DFT results

crystal, theory, distance to the nearest O atom (at the easiest hop's saddle) [Å], height above the clean surface's outermost atom (at the easiest hop's saddle) [Å], Bader charge (at the easiest hop's saddle) [e], magnitude of its Hirshfeld spin moment (at the easiest hop's saddle) [μB]
"Mg adatom on clean anatase-TiO₂(101), single-adatom limit", r2SCAN+rVV10, 1.94, 1.18, 1.07, 0.71
isolated Cl atom adsorbed on bare α-SiO₂(0001) terminated by Si–O–Si siloxane bridges, r2SCAN+rVV10, 3.10, 2.64, -0.02, 0.95
lone Pd adatom on otherwise adsorbate-free α-Al₂O₃(0001), r2SCAN+rVV10, 2.16, 1.83, -0.04, 0.00